Computed values

Compound	Symmetry	System	Functional	Remark	Result
AgHfSc	Pnma	-	WC	-	DOS within ~0.4 eV of E_F 1.034 states/eV per atom
VPt	P4/mmm	(110) surface, 5.7 Å film	BEEF-vdW	-	surface energy γ 2.51 J m-2
InNb₄B₂P (112̄0) surface	P6̄m2	t_film = 8.2 Å	r²SCAN	-	DOS within ~0.2 eV of E_F 0.441 states/eV per atom
ScSr₂O₃Cl	P4/nmm	-	GGA-PBEsol	-	elastic stiffness constant C13 44.44 GPa; elastic stiffness constant C33 112.8 GPa; elastic stiffness constant C44 38.92 GPa; Poisson's ratio (Hill) 0.261; longitudinal sound velocity v_l (polycrystalline) 5.707 km s⁻¹; v_t (polycrystal) 3.245 km s⁻¹
Rb₅H₃Cl₂ (100) surface	C2/m	t_film = 18.7 Å	optB88-vdW	doubtful: it includes the strain energy of another functional's geometry	surface energy γ 0.38 J m-2
In₅Al₇Fe₉	P1	-	GGA-PBEsol	-	average distance from In to its 6 nearest neighbors 2.674 Å
RuSc₂GeSi (010) surface	C2/m	t_film = 6.1 Å	r²SCAN	-	DOS within ~0.2 eV of E_F 0.674 states/eV per atom
HgK₂SeTe (100) surface	P2₁/m	t_film = 15.9 Å	HISS+SOC	-	calculated bandgap 1.94 eV
PdMnTe₄ (010) surface	C2/m	t_film = 6.0 Å	r²SCAN	-	total magnetic moment per atom 0.69 μ_B/atom
InNi₃Mg₂	P6₃/mmc	neutral missing In atom, 36-atom cell, μ_i = μ_i(pure element)	r2SCAN+rVV10	doubtful: it includes the strain energy of another functional's geometry	formation energy 2.32 eV
SnPb₂MgSe₄ (010) surface	C2/m	t_film = 4.2 Å	WC	-	calculated bandgap 1.87 eV
CuNb2O6	P-1	(100) surface, 3.6 Å film	r2SCAN+D3(BJ)	not the ground state	highest spin moment of any atom 0.677 μB
MoV₄ (0001) surface	R3̄m	t_film = 17.4 Å	r2SCAN-L	-	work function 3.82 eV
AuRu₃Ir₄Ca₄	P2/m	-	GGA-PBEsol	-	E_f -0.22 eV/atom
Ni₂BeSi	P4/mmm	neutral Ni-on-Si antisite defect, supercell size: 32 atoms	MGGAC	-	DOS within ~0.4 eV of E_F 0.470 states/eV per atom
In2Al2NP3	P3m1	(11-20) surface, 7.7 Å film	mTASK	-	valence band maximum below the vacuum level 5.56 eV
Zn₃ScMg	P2₁/m	neutral Mg-on-Zn antisite defect (3-fold site), supercell size: 40 atoms	GGA-PBEsol	-	DOS within ~0.4 eV of E_F 0.523 states/eV per atom
Sn₃In₂Ba₃	Cmcm	Cd dopant on a Sn site (9-fold site), 8.33% Cd doping	GGA-PBEsol	-	DOS within ~0.4 eV of E_F 0.453 states/eV per atom
Pd₈Ir	I4/mmm	-	GGA-PBEsol	-	DOS within ~0.2 eV of E_F 2.014 states/eV per atom; Voigt–Reuss–Hill shear modulus 68.76 GPa; E_Hill 187.0 GPa; elastic stiffness constant C11 330.9 GPa; elastic stiffness constant C12 142.1 GPa; elastic stiffness constant C13 192.5 GPa
CuF3	-	sheet	HSE	-	valence band maximum below the vacuum level 11.72 eV
LaAu6Si2	P4/mmm	Ga substituting for Si, 1 in 8	r²SCAN	-	ΔE_sub -0.24 eV
SnPtTa₆	Pm3̄	neutral Pt-on-Sn antisite defect, 32-atom cell, μ_i = μ_i(pure element)	LAK	doubtful: it includes the strain energy of another functional's geometry	formation energy -2.56 eV
Mo₆WNb	P4/mmm	neutral missing Nb atom, 32-atom cell, μ_i = μ_i(pure element)	r2SCAN+SOC	-	formation energy 3.93 eV
Mo₃RbSe₃ (0001) surface	P6₃/m	t_film = 4.5 Å	r2SCAN+D3(BJ)-ATM	-	valence band maximum below the vacuum level 4.40 eV